Calculated properties

r2SCAN gives CaYMgZn [F-43m] an Y 4d electron count per atom (filled states) of 2.7, a normalized first moment of the occupied Y 4d projected density of states about EF of -1.22 eV, a Zn 3d electron count per atom (filled states) of 10 and a normalized first moment of the occupied Zn 3d projected density of states about EF of -6.92 eV.
r2SCAN+rVV10 gives Tl2SnSeS [P21/m] a Tl 6s electron count per atom (filled states) of 1.8, a DOS-weighted average of E − E_VBM over occupied Tl 6s states of -5.38 eV, a Tl 6p electron count per atom (filled states) of 1.1, a Sn 5s electron count per atom (filled states) of 1.5, a DOS-weighted average of E − E_VBM over occupied Sn 5s states of -6.89 eV and a Sn 5p electron count per atom (filled states) of 2.0.
r2SCAN+U gives CrTi3V2(PO4)6 [R3] a Cr 3d electron count per atom (filled states) of 4.0, a DOS-weighted average of E − E_VBM over occupied Cr 3d states of -4.04 eV, a Ti 3d electron count per atom (filled states) of 2.0, a DOS-weighted average of E − E_VBM over occupied Ti 3d states of -5.62 eV, a V 3d electron count per atom (filled states) of 3.4 and a DOS-weighted average of E − E_VBM over occupied V 3d states of -1.08 eV.
r2SCAN+rVV10 gives BiCl2F [Immm] a Bi 6s electron count per atom (filled states) of 1.9, a DOS-weighted average of E − E_VBM over occupied Bi 6s states of -8.63 eV, a Bi 6p electron count per atom (filled states) of 1.3, a DOS-weighted average of E − E_VBM over occupied Bi 6p states of -3.65 eV, a Cl 3p electron count per atom (filled states) of 5.4 and a DOS-weighted average of E − E_VBM over occupied Cl 3p states of -1.87 eV.
r2SCAN+U predicts that La2CoPtO6 [R-3] has a La 5d electron count per atom (filled states) of 1.1, a DOS-weighted average of E − E_VBM over occupied La 5d states of -3.55 eV, a La 4f electron count per atom (filled states) of 0.2, a DOS-weighted average of E − E_VBM over occupied La 4f states of -2.63 eV, a Co 3d electron count per atom (filled states) of 7.1 and a DOS-weighted average of E − E_VBM over occupied Co 3d states of -2.92 eV.
r2SCAN predicts that La(SH)S [P2_1/m] has a La 5d electron count per atom (filled states) of 1.7, a La 4f electron count per atom (filled states) of 0.2, a DOS-weighted average of E − E_VBM over occupied La 4f states of -0.97 eV, a H 1s electron count per atom (filled states) of 0.5, a DOS-weighted average of E − E_VBM over occupied H 1s states of -4.74 eV and a S 3p electron count per atom (filled states) of 4.7.
r2SCAN+rVV10 gives Fr4As2S5 [Cm] an As 4s electron count per atom (filled states) of 1.7, a DOS-weighted average of E − E_VBM over occupied As 4s states of -10.47 eV, an As 4p electron count per atom (filled states) of 2.9, a S 3p electron count per atom (filled states) of 4.8 and a DOS-weighted average of E − E_VBM over occupied S 3p states of -1.61 eV.
r2SCAN gives RbCa2Ta3O10 [P4/mmm] a Rb 4p electron count per atom (filled states) of 6.0, a DOS-weighted average of E − E_VBM over occupied Rb 4p states of -8.82 eV, a Ta 5d electron count per atom (filled states) of 2.4, a DOS-weighted average of E − E_VBM over occupied Ta 5d states of -3.72 eV, an O 2p electron count per atom (filled states) of 5.0 and a DOS-weighted average of E − E_VBM over occupied O 2p states of -2.31 eV.
r2SCAN gives hexagonal tungstia [P6_3/mcm] a W 5d electron count per atom (filled states) of 3.0, a DOS-weighted average of E − E_VBM over occupied W 5d states of -4.49 eV, an O 2p electron count per atom (filled states) of 4.8 and a DOS-weighted average of E − E_VBM over occupied O 2p states of -2.83 eV.
r2SCAN+rVV10 gives Ba4InO2 [Ima2] a Ba 5p electron count per atom (filled states) of 5.9, a normalized first moment of the occupied Ba 5p projected density of states about EF of -13.95 eV, an In 5s electron count per atom (filled states) of 1.7, a normalized first moment of the occupied In 5s projected density of states about EF of -4.72 eV, an In 5p electron count per atom (filled states) of 3.3 and a normalized first moment of the occupied In 5p projected density of states about EF of -0.59 eV.
r2SCAN gives Sc2ZrCo [Cmcm] a Sc 3d electron count per atom (filled states) of 1.8, a normalized first moment of the occupied Sc 3d projected density of states about EF of -1.40 eV, a Zr 4d electron count per atom (filled states) of 3.3, a normalized first moment of the occupied Zr 4d projected density of states about EF of -1.57 eV, a Co 3d electron count per atom (filled states) of 8.0 and a normalized first moment of the occupied Co 3d projected density of states about EF of -1.88 eV.
r2SCAN predicts that ScRu2Sb [Fm-3m] has a Sc 3d electron count per atom (filled states) of 1.9, a normalized first moment of the occupied Sc 3d projected density of states about EF of -3.15 eV, a Ru 4d electron count per atom (filled states) of 7.6, a normalized first moment of the occupied Ru 4d projected density of states about EF of -3.00 eV, a Sb 5s electron count per atom (filled states) of 1.4 and a normalized first moment of the occupied Sb 5s projected density of states about EF of -11.61 eV.
r2SCAN predicts that YMg4Al2 [Cmmm] has an Y 4d electron count per atom (filled states) of 2.2, a normalized first moment of the occupied Y 4d projected density of states about EF of -1.67 eV, an Al 3p electron count per atom (filled states) of 3.1 and a normalized first moment of the occupied Al 3p projected density of states about EF of -2.30 eV.
r2SCAN predicts that HgCd3F8 [Pm-3m] has a Hg 5d electron count per atom (filled states) of 9.9, a DOS-weighted average of E − E_VBM over occupied Hg 5d states of -3.15 eV, a Cd 4d electron count per atom (filled states) of 10, a DOS-weighted average of E − E_VBM over occupied Cd 4d states of -4.96 eV, a F 2p electron count per atom (filled states) of 5.8 and a DOS-weighted average of E − E_VBM over occupied F 2p states of -2.02 eV.
r2SCAN predicts that Bi2Te2O7 [C2/m] has a Bi 6s electron count per atom (filled states) of 1.8, a DOS-weighted average of E − E_VBM over occupied Bi 6s states of -8.49 eV, a Bi 6p electron count per atom (filled states) of 1.4, a DOS-weighted average of E − E_VBM over occupied Bi 6p states of -3.66 eV, a Te 5s electron count per atom (filled states) of 1.4 and a DOS-weighted average of E − E_VBM over occupied Te 5s states of -8.28 eV.
r2SCAN+U gives Bi3CrO7 [C222_1] a Bi 6s electron count per atom (filled states) of 1.7, a DOS-weighted average of E − E_VBM over occupied Bi 6s states of -8.70 eV, a Bi 6p electron count per atom (filled states) of 1.2, a DOS-weighted average of E − E_VBM over occupied Bi 6p states of -4.55 eV, a Cr 3d electron count per atom (filled states) of 4.0 and a DOS-weighted average of E − E_VBM over occupied Cr 3d states of -2.67 eV.